{"compound": "a shorted capacitor of polar (Pca21) Hf0.5Zr0.5O2 (001) between W(110) electrodes", "system": "8 cation planes thick, ordered alloy, bcc W strained to fit the film, abrupt single-domain model, polarization counted from cubic fluorite, with Sr in place of all the outermost cations and 1 O removed for each outermost cation at its top interface, polarized toward the top interface", "method": "PBEsol on r²SCAN+rVV10 geometries", "remark": "the same calculation in HSE06 missed its lab check; the film became distorted at an interface", "electron injection barrier at the electrode from which the polarization points away [eV]": 1.61, "electron injection barrier at the electrode to which the polarization points [eV]": 2.29, "depth of the valence-band maximum below the electrode Fermi level (P away from the interface) [eV]": 2.47, "hole SBH at the interface on the head side of the polarization vector [eV]": 1.79}
{"compound": "Ge4S3Se", "space_group": "No. 2", "system": "Ni at an interstitial site (Ni_i), alloy with an ordered atomic arrangement", "method": "hybrid DFT (HSE06)", "remark": "a lower state may be missing; a charge may not be stable; a further charge may be stable; this method missed its lab check", "lowest stable charge state [e]": -2}
{"compound": "hydroxylated monoclinic HfO2(001), with 7.6 bridging OH per nm²", "system": "band of the O-H stretch of weakly hydrogen-bonded OH bonded to two Hf (the higher in wavenumber of 2 such; one mode per cell) at the reacting site after the step O-H* + (O)2HfCl2* → (O)3HfCl* + HCl (earlier: HfCl4 binds at O-H and loses Cl as HCl, then the grafted group loses Cl as HCl to another O-H; one surface proton had also moved), 1.1 nm² cell", "method": "r²SCAN+rVV10", "remark": "not checked against measurements; the product may have lower forms", "IIR per cell (E ⊥ surface) [km/mol]": 22}
{"compound": "monoclinic O2Zr", "system": "Mo-on-Zr substitution (MoZr), lowest-energy configuration for each charge state", "method": "DFT (r2SCAN)", "remark": "the supercell may bias an open shell's anisotropy; not checked against measurements", "P_min (q = +1, EF at VBM), lowest principal value of the elastic dipole tensor Pij (P > 0 for expansion) [eV]": -10.0, "intermediate principal value of the force dipole tensor (elastic dipole, positive for dilation of the crystal) in the +1 charge state, EF at the valence band top [eV]": -5.8, "largest eigenvalue of the defect force-dipole tensor at charge +1, with the Fermi level at the valence band edge (positive when the defect expands the lattice) [eV]": -3.2}